skutterudite cobalt triarsenide in Im-3, no. 204 by r²SCAN => ∂E<sub>g</sub>/∂p 25.8 meV/GPa, theoretical ∂E<sub>g</sub>/∂(ln V) -3.19 eV, theoretical direct band gap deformation potential ∂E<sub>g</sub>,dir/∂ln V -3.19 eV, incompressibility K 124 GPa [experiment: bulk modulus = 101 GPa (skutterudite)]
ordered Sn<sub>0.5</sub>Si<sub>0.5</sub>F<sub>3</sub> in Fm-3m, no. 225 by r²SCAN => ∂E<sub>g</sub>/∂p -57.4 meV/GPa, theoretical ∂E<sub>g</sub>/∂(ln V) 3.49 eV, theoretical direct band gap deformation potential ∂E<sub>g</sub>,dir/∂ln V 3.07 eV, incompressibility K 60.9 GPa
SnCaSr in P2<sub>1</sub>/m, no. 11 by r²SCAN => ∂E<sub>g</sub>/∂p -38.4 meV/GPa, theoretical ∂E<sub>g</sub>/∂(ln V) 1.24 eV, theoretical direct band gap deformation potential ∂E<sub>g</sub>,dir/∂ln V 1.24 eV, incompressibility K 32.2 GPa
Cr<sub>2</sub>Cs<sub>3</sub>I<sub>9</sub> in P6<sub>3</sub>/mmc, no. 194 by r²SCAN+U+rVV10 => ∂E<sub>g</sub>/∂p -82.2 meV/GPa, theoretical ∂E<sub>g</sub>/∂(ln V) 1.13 eV, theoretical direct band gap deformation potential ∂E<sub>g</sub>,dir/∂ln V 0.98 eV, d(log moment)/d(log volume) 0.14, incompressibility K 13.7 GPa